rev-vdW-DF2 on r²SCAN+rVV10 geometries run on single Na atom on freestanding monolayer 1H-WS2 with a V_W defect (remark: not checked against measurements; leaving the opening costs more) finished: Eb for penetration through the sheet, from the landing site = 1.17 eV
HSE06+rVV10 on r²SCAN+rVV10 geometries run on one W atom on free-standing monolayer 1T-HfS2 with two S vacancies, one in each face and as close as they can be (remark: not checked against measurements) finished: Eb for penetration through the sheet, from the landing site = 1.49 eV
r²SCAN+rVV10 run on isolated Li atom on suspended single-layer h-BN containing a hexavacancy (one hexagonal ring removed) (remark: not checked against measurements; the atom falls into the opening, which then holds it; leaving the opening costs more) finished: Eb for penetration through the sheet, from the landing site = 0.00 eV
r²SCAN+rVV10 run on single Ru atom on freestanding 1H-WSe2 monolayer with two adjacent Se column vacancies (four Se atoms missing) (remark: not checked against measurements; assumes that the spin changes freely; leaving the opening costs more) finished: Eb for penetration through the sheet, from the landing site = 0.28 eV
RPBE on r²SCAN+rVV10 geometries run on one Cr atom on a substrate-free 1T-PtS2 single layer with an isolated S vacancy in the upper atomic plane of S (remark: not checked against measurements; from below, a trap on the path costs more to leave; assumes that the spin changes freely) finished: Ea for penetration of the sheet from above, from the landing site = 1.94 eV, out-of-plane diffusion barrier across the sheet from the bottom side, from the landing site = 1.86 eV
rev-vdW-DF2 on r²SCAN+rVV10 geometries run on one Ni atom on free-standing monolayer InSe with one Se vacancy in the upper face (remark: not checked against measurements; from below, a trap on the path costs more to leave) finished: Ea for penetration of the sheet from above, from the landing site = 0.84 eV, out-of-plane diffusion barrier across the sheet from the bottom side, from the landing site = 0.44 eV
rev-vdW-DF2 on r²SCAN+rVV10 geometries run on one Co atom on a substrate-free 1T-ZrS2 single layer with an isolated S vacancy in the upper atomic plane of S (remark: not checked against measurements; assumes that the spin changes freely) finished: Ea for penetration of the sheet from above, from the landing site = 0.95 eV, out-of-plane diffusion barrier across the sheet from the bottom side, from the landing site = 2.39 eV
HSE06+rVV10 on r²SCAN+rVV10 geometries run on one Nb adatom on free-standing monolayer h-BN with a tetravacancy (one N and its three neighbours removed) whose 6 rim atoms each hold one H (remark: not checked against measurements; a trap on the path costs more to leave; assumes that the spin changes freely) finished: Eb for penetration through the sheet, from the landing site = 0.94 eV
rev-vdW-DF2 on r²SCAN+rVV10 geometries run on Ti adatom on freestanding pristine h-BN monolayer, biaxially stretched by 2% (remark: not checked against measurements; assumes that the spin changes freely) finished: Eb for penetration through the sheet, from the landing site = 4.58 eV
r²SCAN+rVV10 run on one Pd atom on free-standing pristine monolayer InSe (remark: not checked against measurements; a trap on the path costs more to leave) finished: Eb for penetration through the sheet, from the landing site = 0.30 eV
HSE06+rVV10 on r²SCAN+rVV10 geometries run on lone Li adatom on a suspended 1T-PtSe2 sheet, one layer thick, with a single Pt vacancy (remark: not checked against measurements; a trap on the path costs more to leave) finished: Ea for penetration of the sheet from above, from the landing site = 0.46 eV, out-of-plane diffusion barrier across the sheet from the bottom side, from the landing site = 0.79 eV
r²SCAN+rVV10 run on one Sn atom on free-standing monolayer 1T-HfS2 with two S vacancies, one in each face and as close as they can be (remark: not checked against measurements; may not be converged; assumes that the spin changes freely; leaving the opening costs more) finished: Eb for penetration through the sheet, from the landing site = 0.94 eV
r²SCAN+rVV10 run on Pb/1H-WS2 monolayer with one upper-face S monovacancy (one Pb atom, no substrate) (remark: not checked against measurements; assumes that the spin changes freely) finished: Ea for penetration of the sheet from above, from the landing site = 8.79 eV, out-of-plane diffusion barrier across the sheet from the bottom side, from the landing site = 6.93 eV
r²SCAN+rVV10 run on single Mo atom on freestanding graphene with a double vacancy (remark: not checked against measurements; leaving the opening costs more) finished: Eb for penetration through the sheet, from the landing site = 1.75 eV
HSE06+rVV10 on r²SCAN+rVV10 geometries run on single Sb atom on freestanding monolayer h-BN with one N vacancy (remark: not checked against measurements) finished: Ea for penetration of the sheet from above, from the landing site = 6.44 eV, out-of-plane diffusion barrier across the sheet from the bottom side, from the landing site = 6.45 eV
rev-vdW-DF2 on r²SCAN+rVV10 geometries run on Zn/GaS monolayer with one upper-face S monovacancy (one Zn atom, no substrate) (remark: not checked against measurements; a trap on the path costs more to leave) finished: Ea for penetration of the sheet from above, from the landing site = 1.42 eV, out-of-plane diffusion barrier across the sheet from the bottom side, from the landing site = 1.32 eV
HSE06+rVV10 on r²SCAN+rVV10 geometries run on single Au atom on unsupported 1H-phase MoS2 monolayer with one substitutional O at an upper-face S site (remark: not checked against measurements) finished: Ea for penetration of the sheet from above, from the landing site = 5.25 eV, out-of-plane diffusion barrier across the sheet from the bottom side, from the landing site = 5.28 eV
rev-vdW-DF2 on r²SCAN+rVV10 geometries run on single Ru atom on unsupported 1H-phase MoS2 monolayer with one substitutional O at an upper-face S site (remark: not checked against measurements; assumes that the spin changes freely) finished: Ea for penetration of the sheet from above, from the landing site = 2.56 eV, out-of-plane diffusion barrier across the sheet from the bottom side, from the landing site = 2.95 eV
HSE06+rVV10 on r²SCAN+rVV10 geometries run on one Mg atom on free-standing monolayer 1T-ZrS2 with one S vacancy in the upper face (remark: not checked against measurements) finished: Ea for penetration of the sheet from above, from the landing site = 2.20 eV, out-of-plane diffusion barrier across the sheet from the bottom side, from the landing site = 1.82 eV
r²SCAN+rVV10 run on isolated Ti adatom on free-standing graphene containing a Stone-Wales defect (remark: not checked against measurements) finished: Eb for penetration through the sheet, from the landing site = 3.14 eV
r²SCAN+rVV10 run on single Rh atom on unsupported 1H-phase WS2 monolayer with one substitutional O at an upper-face S site (remark: not checked against measurements) finished: Ea for penetration of the sheet from above, from the landing site = 4.48 eV, out-of-plane diffusion barrier across the sheet from the bottom side, from the landing site = 4.81 eV
RPBE on r²SCAN+rVV10 geometries run on single Pd atom on free-standing graphene with a C monovacancy whose 3 edge atoms are substituted by N (remark: not checked against measurements) finished: Eb for penetration through the sheet, from the landing site = 2.93 eV
RPBE on r²SCAN+rVV10 geometries run on one Ga adatom on freestanding monolayer h-BN with a ring vacancy of six atoms whose 6 edge atoms each bear one H (remark: not checked against measurements) finished: Eb for penetration through the sheet, from the landing site = 0.80 eV, cross-layer diffusion barrier from the global-minimum site = 0.98 eV
HSE06+rVV10 on r²SCAN+rVV10 geometries run on one Co atom on free-standing pristine monolayer 1H-WSe2, at 2% biaxial tension (remark: not checked against measurements; a trap on the path costs more to leave) finished: Eb for penetration through the sheet, from the landing site = 0.83 eV